Simulation summary

CoAu3 (space group Pm-3m, #221) by SevenNet-0 (machine-learned potential) (remark: not the ground state) -> mixing energy relative to Au and Co in the Fm-3m structure 238.7 meV atom⁻¹